## NbW(010) (Cmmm, orthorhombic), 9.1 Å thick
r2SCAN results
electron work function: 4.68 eV

## Sc6Zn5Si(010) (Cmmm, orthorhombic), 21.0 Å thick
r2SCAN results
electron work function: 3.97 eV

## CoPt3, slab model of the (111) surface, ≈11-Å-thick layer
PBEsol+SOC results
electron work function: 5.49 eV

## TaGeSb(100) (P4/nmm, tetragonal), 11.1 Å thick
r2SCAN results
electron work function: 4.42 eV

## SrCaPtAl(11-20) (R3m, rhombohedral), 10.8 Å thick
HSE06 results
electron work function: 3.05 eV

## Ca2BiAs(110) (P4/mmm, tetragonal), 7.5 Å thick
HSEsol results
electron work function: 3.98 eV

## Sc5Ir4In (P4/mmm), (110) surface, 8.8 Å film
optB88-vdW results
electron work function: 3.52 eV

## Nb3N2(10-11) (R-3c, rhombohedral), 8.7 Å thick
LDA results
electron work function: 3.23 eV

## ordered In0.5Ga0.5P0.25Sb0.75(11-20) (R-3m, rhombohedral), 9.9 Å thick
TASK results
electron work function: 4.25 eV

## FePd2Cu (I4/mmm), (100) surface, 7.8 Å film
HISS results
electron work function: 4.51 eV

## VIr2Al8(001) (Immm, orthorhombic), 5.5 Å thick
r2SCAN+SOC results
electron work function: 4.54 eV

## IrAu2Zn5(100) (I4/mmm, tetragonal), 8.0 Å thick
r2SCAN results
remark: doubtful: the cells may differ in a second way, such as a distortion that only some of them made, so their differences needn't come from the stated change
electron work function: 4.18 eV